Calculations on Mg4NiRh intermetallic (space group Cmmm) ((010)-plane biaxial strain: -1%) with PET-OMat-S (machine-learned potential) yield a frequency of the lowest Γ-point optical mode (negative values denote imaginary frequencies) of 121.6 cm^-1.

Calculations on Rb2SnH6 (rubidium tin hydride) (space group P-3m1) with r²SCAN+SOC yield a formation energy per atom of -0.1 eV/atom.

With r2SCAN meta-GGA, we obtain for Ca5P8 (space group C2/m) a static relative permittivity of 16.

Calculations on NiAu2CuSn2 intermetallic (space group Immm) ([001] axis strained uniaxially by +1.5%) with vdW-DF2 yield a volume per atom of 21 Å^3/atom.

Calculations on V2Ni intermetallic (space group Fmmm) (+2% (010) biaxial strain, out-of-plane dimension fixed) with HSE06 hybrid DFT yield a frequency of the lowest Γ-point optical mode (negative values denote imaginary frequencies) of 116.8 cm^-1.

Calculations on Ba2H3Cl (space group P-3m1) with r2SCAN meta-GGA yield a frequency of the lowest Γ-point optical mode (negative values denote imaginary frequencies) of 70.93 cm^-1, a relative permittivity εr (electronic contribution, averaged over directions) of 3.828, a zero-frequency electronic refractive index (directional average) of 1.956 and a birefringence (ne − no) of -0.123.

Calculations on PtTa2S4Se2 (space group C2/m) with rVV10 (remark: without LO-TO splitting) yield an ω_max(Γ) of 353 cm^-1.

With r2SCAN meta-GGA, we obtain for half-Heusler TiIrAs (under 2 GPa pressure) a volume per atom of 17 Å^3/atom.

With r2SCAN meta-GGA, we obtain for AuPd2In3 intermetallic (space group P4/mmm) a formation energy per atom of -0.4 eV/atom.

Calculations on LaSeCl (space group F-43m) with vdW-DF-C09 yield a compression modulus of 63 GPa.

Calculations on ScPt2In (space group P4/mmm) with MS-PBEl yield a mean density of states in a window of roughly ±0.2 eV centred on EF of 0.401 states/eV per atom.

With HSE06 hybrid DFT, we obtain for SrMg2In intermetallic (space group F-43m) a Voigt–Reuss–Hill shear modulus of 17.86 GPa, a Young's modulus E in the Hill approximation of 45.16 GPa, an elastic constant C11 of 46.86 GPa, an elastic constant C12 of 24.38 GPa, an elastic constant C44 of 24.37 GPa and a ν (Hill average) of 0.264.

Calculations on YAlN2 (yttrium aluminum nitride) (space group P2/m) with DFT (PBEsol) yield a theoretical minimum direct energy gap of 0.699 eV.

Calculations on AlBN2 (space group P-4m2) with rVV10 yield a volume per atom of 8 Å^3/atom.

With DFT (PBEsol), we obtain for Ba2PtAu (space group Amm2) (on the lattice of Ca2PtAu) (remark: without LO-TO splitting) an ω_max(Γ) of 164 cm^-1.

Calculations on Al2GeTe (space group I-42d) (under +0.75% shear between [100] and [001]) with HSE06 hybrid DFT yield a theoretical bandgap energy of 1.6 eV.

Calculations on ordered In0.75Al0.25As0.5P0.5 (space group P3m1) with r2SCAN meta-GGA yield a formation energy per atom of -0.4 eV/atom.

Calculations on Sr2TiGeO6 (space group Fm-3m) with DFT (PBEsol) (remark: without LO-TO splitting) yield an ω_max(Γ) of 814 cm^-1.

With DFT (PBEsol), we obtain for CrNi5 intermetallic (space group P4/mmm) an elastic constant C13 of 194.1 GPa, an elastic constant C33 of 337.7 GPa, an elastic constant C44 of 154.6 GPa, a maximum local spin moment of 0.626 Bohr magnetons, a ν (Hill average) of 0.303 and an isotropic aggregate VP of 6.495 km s⁻¹.

With optB88-vdW, we obtain for AgZnInS3 (silver zinc indium sulfide) (space group Cm) (remark: doubtful) a hole effective mass mh* harmonically averaged over directions of 1.056 mₑ.

Calculations on SrMgPdZn intermetallic (space group R3m) with MACE-MPA-0 (machine-learned potential) yield a Voigt–Reuss–Hill shear modulus of 15.42 GPa, a Young's modulus E in the Hill approximation of 39.80 GPa, an elastic constant C11 of 71.41 GPa, an elastic constant C12 of 38.94 GPa, an elastic constant C13 of 11.79 GPa and an elastic constant C33 of 40.44 GPa.

With PET-OMAD-S (machine-learned potential), we obtain for BaPdGeSi2 (space group I4mm) a compression modulus of 79 GPa.

As measured, BaSnO3 (cubic perovskite, Pm-3m) has a highest zone-centre phonon of 723 cm⁻¹ (single crystal, LO3 mode, flux-grown, far-IR spectroscopy). Calculations on barium tin oxide (space group R-3c) with DFT (PBEsol) (remark: without LO-TO splitting) yield an ω_max(Γ) of 740 cm^-1.

With r2SCAN meta-GGA, we obtain for MoCo2 intermetallic (space group Cmcm) a mean density of states in a window of roughly ±0.2 eV centred on EF of 1.023 states/eV per atom.